{"formula": "La3Th4N7", "sg": "R3", "xc": "DFT-r2SCAN", "transparency bandwidth above the lowest plasmon energy [eV]": 0.33, "width of the spectral range with hyperbolic behavior [eV]": 0.00, "CIELAB chroma C*ab": 30, "lightness index L*": 35, "redness (a*)": 22, "b* (yellowness/blueness)": -20}
{"formula": "Cu7S3Cl4", "sg": "I-4m2", "xc": "DFT-r2SCAN", "transparency bandwidth above the lowest plasmon energy [eV]": 0.19, "width of the spectral range with hyperbolic behavior [eV]": 0.31, "CIELAB chroma C*ab": 28, "lightness index L*": 42, "redness (a*)": -23, "b* (yellowness/blueness)": 16}
{"formula": "ScOs2Ga", "sg": "Fm-3m", "xc": "DFT-r2SCAN", "transparency bandwidth above the lowest plasmon energy [eV]": 0.00, "width of the spectral range with hyperbolic behavior [eV]": 0.00, "CIELAB chroma C*ab": 28, "lightness index L*": 62, "redness (a*)": 18, "b* (yellowness/blueness)": -21}
{"formula": "trigonal Nd3ON2", "sg": "No. 164", "xc": "DFT-r2SCAN", "transparency bandwidth above the lowest plasmon energy [eV]": 0.67, "width of the spectral range with hyperbolic behavior [eV]": 0.05, "CIELAB chroma C*ab": 49, "lightness index L*": 36, "redness (a*)": 47, "b* (yellowness/blueness)": -14}